{"formula": "rhombohedral ZnInGaO4", "sg": "No. 160", "case": "Ag-for-Zn substitution, modeled as ordered, charge state q = +1", "xc": "HSE06", "remark": "its small supercell probably lowers the symmetry", "on-site IFC of Ag (softest axis) [eV/Å²]": 11.9, "on-site IFC of Ag (intermediate axis) [eV/Å²]": 13.0, "on-site IFC of Ag (stiffest axis) [eV/Å²]": 29.5}